ordered RhNiAs0.5P0.5 (P4mm, #99) | r2SCAN | cell parameter a 3.535 Å | c 5.991 Å | density ρ 9.520 g/cm3 | mean nearest-neighbour (NN) spacing 2.289 Å